intermetallic Y3RhIn2Al3(10-10) surface (P-62m), t_film = 6.2 Å
functional: GGA-PBEsol
work function: 3.43 eV

intermetallic Ti6Ir5(010) surface (Cmmm), t_film = 6.3 Å
functional: HSE06 hybrid DFT
work function: 4.51 eV

intermetallic Mg4Pt2PdAu(10-10) surface (R-3m), t_film = 6.5 Å
functional: r2SCAN+SOC
work function: 3.97 eV

intermetallic Y3NiSn5(10-10) surface (P-62m), t_film = 19.9 Å
functional: r2SCAN meta-GGA
work function: 3.32 eV

Ti5Ru3, (110) film, about 9 Å thick, with Mn for the outermost Ru
functional: GGA-PBEsol
work function: 4.41 eV

titanium vanadium tungsten nitride (TiV2WN2) (Imm2), (010) surface plane, t_film = 8.4 Å
functional: r2SCAN meta-GGA
work function: 3.82 eV

niobium gold carbide (Nb2AuC) (R3m), (11-20) surface plane, t_film = 4.7 Å
functional: HSE06 hybrid DFT
work function: 4.01 eV

Co2Cu2Al (I4/mmm), (001) surface, 7.1 Å film
functional: HSE06 hybrid DFT
remark: doubtful: the run may have ended in a false, metastable or unconverged electronic or spin state
work function: 4.50 eV